| Formula | Space group | Method | Mobility of holes computed using the full matrix elements [cm²/Vs] |
|---|---|---|---|
| Al1 Cu2 Ga1 O4 | P3̄m1, #164 | full matrix elements in PBEsol, on HSE06's bands | 13 |